Calculated properties

[PBEsol] orthorhombic SnTiO3 (Amm2), at 5 gigapascals: volume change = -4.011 %